Within r2SCAN+rVV10, Ca4Pd3Bi8 [P-4m2, tetragonal] is found to have a resistivity times mean free path along worst axis of 67.2 ×10⁻¹⁶ Ω m². 193Ir Mössbauer spectroscopy of Zr3Ir2AuAl3 [P-62m, hexagonal] was studied in r²SCAN, where its isomer shift against Ir metal (Ir) equals 1.56 mm/s. Y2Pd7Al12 [P-6, hexagonal] was studied in r²SCAN, where its resistivity times mean free path along worst axis equals 65.2 ×10⁻¹⁶ Ω m². Sr2Ni2GeN [Immm] was studied in r²SCAN, where its formation energy equals -0.59 eV per atom. Within r²SCAN, Sc3RhPd2Ga3 [P-62m, hexagonal] (remark: metallic, and in good metals electrons carry most of the heat) is found to have a bulk over shear modulus of 2.82, a longitudinal sound speed of 5.01 km/s, a transverse sound speed of 2.46 km/s, a mean sound speed of 2.76 km/s, a Debye temperature of 320 K and a minimum lattice thermal conductivity of 0.84 W/(m K). Mn3O4 [I41/a] was studied in r2SCAN+U, where its mean Bader basin volume (Mn) equals 9.3 Å³ and its mean Bader basin volume (O) equals 12.6 Å³. Li3AgSe2 [Ibam] was studied in r2SCAN shifted to the HSE06 gap, where its refractive index at 589 nm (along a) equals 2.39, its refractive index at 589 nm (along b) equals 2.36 and its refractive index at 589 nm (along c) equals 2.35. Within r2SCAN+rVV10, Na3PaNp2Te6 [C2/m, monoclinic] is found to have an electrons per atom (filled shells, Pa 6d) of 2.4, an electrons per atom (filled shells, Pa 5f) of 1.9, a band centre from the Fermi level (filled shells, Pa 5f) of -0.87 eV, an electrons per atom (filled shells, Np 6d) of 2.0, an electrons per atom (filled shells, Np 5f) of 4.2 and a band centre from the Fermi level (filled shells, Np 5f) of -1.56 eV. Within r2SCAN+rVV10, K2UNp2S6 [C2/m, monoclinic] is found to have an electron effective mass of 2.80 electron masses. Within r2SCAN+rVV10, Ba8Sb5Br [I-4, tetragonal] is found to have a volume of 40.4 Å³ per atom. Zr2Fe2Al [Cmmm, orthorhombic] was studied in r²SCAN, where its elastic constant (C11) equals 157 GPa, its elastic constant (C12) equals 95.8 GPa, its elastic constant (C13) equals 108 GPa, its elastic constant (C22) equals 197 GPa, its elastic constant (C23) equals 80.3 GPa and its elastic constant (C33) equals 147 GPa. Within r²SCAN, Sr3Ag [Cmcm] is found to have a resistivity times mean free path along worst axis of 28.0 ×10⁻¹⁶ Ω m² and a spin polarisation of current of 17 %.